MnCu2TeO6 (R3), neutral Cu vacancy (3-fold site), 40-atom cell by r²SCAN (remark: doubtful) => total magnetization of the cell 11 μ_B, largest single-site spin moment (m_max) 2.978 μ_B